Calculated properties

We ran LAK on r2SCAN geometries on I-doped SnO2 (P42/mnm, 3.12% of O sites substituted, 1.7×10²¹ cm⁻³) (dopants neutral and periodically arranged, cell fixed at undoped r2SCAN, Wyckoff site symmetry m, no SOC) (remark: not checked against measurements; the host is distorted throughout the cell; another form is close in energy, and other methods may prefer it) and found that its calculated first moment of the I p gap-state energy referenced to the VBM is 0.45 eV, its calculated minimum energy of the I p in-gap band above the VBM is 0.28 eV, its calculated upper edge of the I p gap level relative to the VBM is 0.55 eV, its occupation of the in-gap I p state is 100 % and its share on I of the I p level in the gap is 32 %.